C interstitial at the asymmetric Σ33 (2̄ 1̄3 5)/(3̄ 3̄ 2) grain boundary in bcc Mo (misorientation angle 33.6°), MLIP stability rank 48/76 (rank 1 most stable), solute coverage 0.72 atoms/nm² by PBEsol + Landauer transport (remark: the same calculation in r2SCAN missed its lab check on pure metals' clean boundaries) → segregation-induced change in GB specific resistance 0.071 fΩ m², specific resistance 0.884 fΩ m², ⟨R⟩ for electrons impinging from the (2̄ 1̄3 5) grain 53.0 %, ⟨R⟩ for electrons impinging from the (3̄ 3̄ 2) grain 52.2 %, Landauer–Büttiker conductance per unit area 0.5950 ×10¹⁵ S/m²
Ta at the (112̄2)[11̄00] symmetric tilt boundary in hexagonal close-packed Ru, substitutional at Ru site, 4.23 solute atoms/nm² by r2SCAN + Landauer transport (remark: this method missed its lab check on pure metals' clean boundaries; may not be converged) → segregation-induced change in GB specific resistance 0.171 fΩ m², specific resistance 0.563 fΩ m², average reflection probability R 48.6 %, Landauer–Büttiker conductance per unit area 0.8634 ×10¹⁵ S/m²
interstitial C at the asymmetric 52.2° grain boundary (3 -4 0)/(2 -11 10) (Σ75) in fcc Cu, site ranked 1 of 70 from the most stable by a learned potential, 1.04 solute atoms per nm² by PBEsol + Landauer transport (remark: the same calculation in r2SCAN missed its lab check on pure metals' clean boundaries) → segregation-induced change in GB specific resistance 0.060 fΩ m², specific resistance 0.255 fΩ m², average reflection probability R 23.0 %, Landauer–Büttiker conductance per unit area 0.9003 ×10¹⁵ S/m²